{"compound": "rock salt titanium(III) nitride", "space_group": "Fm-3m", "system": "Li at the Ti position (LiTi)", "method": "DFT (PBEsol)", "remark": "not checked against measurements", "elastic dipole P, with P_ij = P δ_ij (positive for expansion of the host) [eV]": -3.7}
{"compound": "bare Ag(111)", "system": "ordered monolayer of the phosphonic acid C12H27O3P (R-PO(OH)2 → RPO3H* + ½ H2, R = dodecyl), 4.63 molecules per nm², 1 per cell", "method": "r2SCAN+rVV10 on rev-vdW-DF2 geometries", "remark": "not checked against measurements", "per-molecule reaction energy ΔE_r (from the uncoated surface and gaseous reactant, ΔE_r < 0 favorable) [eV]": -2.29, "bare-surface work function Φ_0 [eV]": 4.53}
{"compound": "wet-etch step in which HF in water breaks the Si-N bond of the SiCN cluster model Si(CH3)2(NH2)-NHSiH3", "system": "3 additional explicit H₂O, etchant at 1 mol L⁻¹, associative reaction path", "method": "PBE0-D3(BJ)/SMD//B3LYP-D4", "remark": "this method missed its lab check", "Gibbs energy change ΔG for forming the prereaction complex from the separated reactants at 25 °C [kJ mol⁻¹]": -13.4, "G(TS1) − G(separated reactants) for Si–F formation at 25 °C [kJ mol⁻¹]": 12.7, "Gibbs free energy at 25 °C of adduct intermediate Int1 referenced to the infinitely separated reactants [kJ mol⁻¹]": -21.1, "ΔG of the second intermediate vs. separated reactants (adduct, 25 °C) [kJ mol⁻¹]": 27.1, "ΔG(TS3, Si–N cleavage + H transfer) vs. separated reactants at 25 °C [kJ mol⁻¹]": 29.6, "Gibbs free energy of the product complex relative to the separated reactants at 25 °C [kJ mol⁻¹]": -51.7}
{"compound": "vanadium on Mo's site in free-standing monolayer 2H-MoSe2", "method": "r2SCAN+rVV10+SOC", "remark": "such values missed their lab check", "(+1/0) charge transition level above the VBM [eV]": -0.30, "(+1/0) charge transition level below the CBM [eV]": 1.76, "CTL (+1/0) w.r.t. vacuum [eV]": -5.78, "(0/-1) charge transition level above the VBM [eV]": 0.43, "(0/-1) charge transition level below the CBM [eV]": 1.04, "CTL (0/-1) w.r.t. vacuum [eV]": -5.05}
{"compound": "bare Mo(110)", "system": "C atom (in CH3; bonded to 3 H, and to 3 Mo of the surface; one of 2 alike) of reacted InMe3 (split into CH3In (on Mo) and 2 × CH3 (on Mo)), coverage 0.89 per nm²", "method": "PBEsol ΔSCF on r2SCAN+rVV10 geometries", "remark": "not checked against measurements; other products may be lower", "C 1s CLS (ref.: C bonded to 3 H and In in InMe3 gas, WF of adsorbate-free surface added) [eV]": -0.44}
{"compound": "gaseous InCl2(NSi2H6)", "system": "name: dichloro(disilylamido)indium", "method": "binary-encounter-Bethe (BEB) theory on Hartree-Fock orbitals with an ωB97M-V threshold", "remark": "not checked against measurements", "electron-impact total ionization cross section (TICS) at 10 eV [Å²]": 0.0173, "electron-impact total ionization cross section (TICS) at 12 eV [Å²]": 0.294, "electron-impact total ionization cross section (TICS) at 15 eV [Å²]": 2.17, "electron-impact total ionization cross section (TICS) at 20 eV [Å²]": 6.83, "electron-impact total ionization cross section (TICS) at 30 eV [Å²]": 13.1, "electron-impact total ionization cross section (TICS) at 50 eV [Å²]": 18.0}
{"compound": "isolated neutral Rh–Hg atom pair", "system": "lowest electronic state found, relative to the separated-atom limit", "method": "scalar-relativistic ωB97M-V", "remark": "not checked against measurements", "interaction potential at an internuclear distance of 1.5 Å [eV]": 33.92, "interaction potential at an internuclear distance of 1.6 Å [eV]": 21.99, "interaction potential at an internuclear distance of 1.8 Å [eV]": 8.691, "interaction potential at an internuclear distance of 2 Å [eV]": 2.885, "interaction potential at an internuclear distance of 2.2 Å [eV]": 0.347, "interaction potential at an internuclear distance of 2.4 Å [eV]": -0.558}
{"compound": "an isolated pair of neutral Ga and Ge atoms", "system": "lowest electronic state found, relative to the separate atoms", "method": "scalar-relativistic LDA", "remark": "not checked against measurements", "interaction potential at an internuclear distance of 2 Å [eV]": -1.873, "interaction potential at an internuclear distance of 2.2 Å [eV]": -2.757}